First-principles data

Within r²SCAN+U+rVV10, monoclinic MoSeF7 (P2_1) is found to have a maximum local magnetic moment of 1.74 Bohr magnetons, a volume magnetization μ_0M of 0.00 T and an energy advantage of parallel spin alignment over the best alternative arrangement of -8 meV per magnetic atom.